{"compound": "hcp Tc", "space_group": "P63/mmc", "system": "-1.2% uniaxial strain along [1-100]", "method": "PBEsol", "mean density of states in a window of roughly ±0.2 eV centred on EF [states/eV per atom]": 0.967, "average vF [10⁵ m/s]": 5.232, "E(ε) − E(0) [meV atom⁻¹]": 2.249, "uniaxial stress σ (positive in tension) [GPa]": -4.369}
{"compound": "CoCu", "space_group": "P63/mmc", "system": "+0.5% biaxial strain in the (0001) plane", "method": "PBEsol", "mean density of states in a window of roughly ±0.2 eV centred on EF [states/eV per atom]": 0.968, "average vF [10⁵ m/s]": 3.229, "spin polarisation in the vicinity of the Fermi level [%]": -64.00, "largest atomic spin magnetic moment [μ_B]": 1.562, "E(ε) − E(0) [meV atom⁻¹]": 0.549, "average in-plane normal stress (+ tensile, − compressive) [GPa]": 2.268}
{"compound": "Ti2NbAl5", "space_group": "Pmm2", "method": "PBE", "mean density of states in a window of roughly ±0.2 eV centred on EF [states/eV per atom]": 0.500}
{"compound": "tetragonal Nb2O6PbSn", "space_group": "P4/mmm, No. 123", "method": "PBE", "mean density of states in a window of roughly ±0.2 eV centred on EF [states/eV per atom]": 0.410}
{"compound": "orthorhombic Co4MoRu2W", "space_group": "Amm2, No. 38", "system": "under biaxial strain of +3% in the (001) plane", "method": "r²SCAN", "mean density of states in a window of roughly ±0.2 eV centred on EF [states/eV per atom]": 0.780}
{"compound": "rhombohedral Ni3PtSn4", "space_group": "R3m, No. 160", "method": "RPBE", "mean density of states in a window of roughly ±0.2 eV centred on EF [states/eV per atom]": 0.433}
{"compound": "InGaPSb", "space_group": "P3m1", "method": "PW91", "mean density of states in a window of roughly ±0.2 eV centred on EF [states/eV per atom]": 0.158}
{"compound": "monoclinic Cu3Ni3Sn2", "space_group": "Pm, No. 6", "system": "ε_[100] = -1%, uniaxial", "method": "revPBE+SOC", "mean density of states in a window of roughly ±0.2 eV centred on EF [states/eV per atom]": 0.496}
{"compound": "hexagonal ordered Ta0.25Nb0.75N", "space_group": "P-6m2, No. 187", "system": "ε_[0001] = +1.5%, uniaxial", "method": "PBE", "remark": "doubtful", "mean density of states in a window of roughly ±0.2 eV centred on EF [states/eV per atom]": 0.077}
{"compound": "tetragonal CrO6Sr2Ti", "space_group": "P4/mmm, No. 123", "method": "TPSS", "mean density of states in a window of roughly ±0.2 eV centred on EF [states/eV per atom]": 0.325, "spin polarisation in the vicinity of the Fermi level [%]": 100, "largest atomic spin magnetic moment [μ_B]": 1.846}
{"compound": "CdHgO2", "space_group": "P4/mmm", "method": "WC", "mean density of states in a window of roughly ±0.2 eV centred on EF [states/eV per atom]": 0.181, "average vF [10⁵ m/s]": 3.594}
{"compound": "TaPtS2Se2", "space_group": "P-3m1", "method": "PBE", "mean density of states in a window of roughly ±0.2 eV centred on EF [states/eV per atom]": 0.337}
{"compound": "orthorhombic C2Ge2NbSi3", "space_group": "Amm2, No. 38", "method": "PBEsol", "mean density of states in a window of roughly ±0.2 eV centred on EF [states/eV per atom]": 0.335}
{"compound": "Cd3B2Pb3C2", "space_group": "P-6m2", "system": "at 16 GPa", "method": "PBE", "mean density of states in a window of roughly ±0.2 eV centred on EF [states/eV per atom]": 0.320}
{"compound": "hexagonal CrMoN2", "space_group": "P63/mmc, No. 194", "system": "+3.6% equibiaxial strain in (0001), other strain components zero", "method": "PBE", "mean density of states in a window of roughly ±0.2 eV centred on EF [states/eV per atom]": 0.725, "E(ε) − E(0) [meV atom⁻¹]": 54.19, "average in-plane normal stress (+ tensile, − compressive) [GPa]": 23.21}
{"compound": "Fe5Co3PtNi", "space_group": "Amm2", "system": "+1% biaxial strain in the (001) plane", "method": "PBEsol", "mean density of states in a window of roughly ±0.2 eV centred on EF [states/eV per atom]": 1.057, "spin polarisation in the vicinity of the Fermi level [%]": -38.23, "largest atomic spin magnetic moment [μ_B]": 2.669, "E(ε) − E(0) [meV atom⁻¹]": 0.975, "average in-plane normal stress (+ tensile, − compressive) [GPa]": 1.184}
{"compound": "Pb2Ti2P3Cl3", "space_group": "P-6m2", "method": "PBEsol", "mean density of states in a window of roughly ±0.2 eV centred on EF [states/eV per atom]": 0.402}
{"compound": "trigonal CGe7", "space_group": "P3m1, No. 156", "method": "TPSS", "remark": "doubtful", "mean density of states in a window of roughly ±0.2 eV centred on EF [states/eV per atom]": 0.086}
{"compound": "tetragonal CdIn2", "space_group": "I4/mmm, No. 139", "method": "SCAN", "mean density of states in a window of roughly ±0.2 eV centred on EF [states/eV per atom]": 0.397}
{"compound": "Te4VW", "system": "2D form", "method": "r2SCAN+rVV10", "mean density of states in a window of roughly ±0.2 eV centred on EF [states/eV per atom]": 0.286, "spin polarisation in the vicinity of the Fermi level [%]": -7.82, "largest atomic spin magnetic moment [μ_B]": 1.037}
{"compound": "Cu2Cr2PAs", "space_group": "P4mm", "system": "+5.4% shear strain between [110] and [001]", "method": "revTPSS", "mean density of states in a window of roughly ±0.2 eV centred on EF [states/eV per atom]": 0.403, "spin polarisation in the vicinity of the Fermi level [%]": 0.05, "largest atomic spin magnetic moment [μ_B]": 2.669}
{"compound": "Pt4Pd2Si3", "space_group": "Amm2", "system": "+2.25% shear strain between [010] and [100]", "method": "r²SCAN", "mean density of states in a window of roughly ±0.2 eV centred on EF [states/eV per atom]": 0.218}
{"compound": "orthorhombic AuPb8Pd", "space_group": "C222, No. 21", "method": "PBEsol", "remark": "doubtful", "mean density of states in a window of roughly ±0.2 eV centred on EF [states/eV per atom]": 0.559}
{"compound": "Lu8Te", "space_group": "P-62m", "method": "r2SCAN+SOC", "mean density of states in a window of roughly ±0.2 eV centred on EF [states/eV per atom]": 0.837}
{"compound": "cubic Fe3Nb", "space_group": "Fm-3m, No. 225", "system": "constrained to the NbW3 lattice", "method": "PBEsol", "mean density of states in a window of roughly ±0.2 eV centred on EF [states/eV per atom]": 0.928, "average vF [10⁵ m/s]": 3.432, "spin polarisation in the vicinity of the Fermi level [%]": -6.14, "largest atomic spin magnetic moment [μ_B]": 2.750}
{"compound": "monoclinic AlAsGaSb", "space_group": "C2/m, No. 12", "method": "LDA", "mean density of states in a window of roughly ±0.2 eV centred on EF [states/eV per atom]": 0.344, "average vF [10⁵ m/s]": 10.87}
{"compound": "monoclinic S2SeSn4Te", "space_group": "Pm, No. 6", "system": "constrained to the Ge4S2SeTe lattice", "method": "r²SCAN", "remark": "doubtful", "mean density of states in a window of roughly ±0.2 eV centred on EF [states/eV per atom]": 0.054}
{"compound": "orthorhombic AuIn4", "space_group": "Ccce, No. 68", "system": "under biaxial strain of -1.5% in the (001) plane", "method": "PBE", "mean density of states in a window of roughly ±0.2 eV centred on EF [states/eV per atom]": 0.410, "E(ε) − E(0) [meV atom⁻¹]": 2.763, "average in-plane normal stress (+ tensile, − compressive) [GPa]": -1.134}
{"compound": "cubic NaO6W2", "space_group": "Fm-3m, No. 225", "method": "WC", "mean density of states in a window of roughly ±0.2 eV centred on EF [states/eV per atom]": 0.146}
{"compound": "rhombohedral AgW3", "space_group": "R-3m, No. 166", "method": "PBEsol", "mean density of states in a window of roughly ±0.2 eV centred on EF [states/eV per atom]": 0.575, "average vF [10⁵ m/s]": 4.760, "intraband plasma energy for polarisation parallel to the basal plane [eV]": 5.375, "ρ × λ (directional average) [10⁻¹⁶ Ω m²]": 10.05, "(ρλ)_ab [10⁻¹⁶ Ω m²]": 9.962, "c-axis resistivity scaling figure of merit (ρ0λ) [10⁻¹⁶ Ω m²]": 10.23}
{"compound": "rhombohedral CoNiSi4", "space_group": "R-3m, No. 166", "system": "under biaxial strain of +1% in the (0001) plane", "method": "r²SCAN", "mean density of states in a window of roughly ±0.2 eV centred on EF [states/eV per atom]": 0.170, "E(ε) − E(0) [meV atom⁻¹]": 2.949, "average in-plane normal stress (+ tensile, − compressive) [GPa]": 3.790}
{"compound": "monoclinic ordered W0.8Mo0.2C", "space_group": "Cm, No. 8", "method": "PBEsol", "mean density of states in a window of roughly ±0.2 eV centred on EF [states/eV per atom]": 0.162}